Simulation summary

compound & symmetry & case & theory & substitutional energy [eV] \\
\hline
ThZn$_4$ & I4/mmm, No. 139 & Al substitutional on Zn (Al$_\text{Zn}$) (4-fold site), 1 out of 20 & PET-OMat-S (machine-learned potential) & -0.40 \\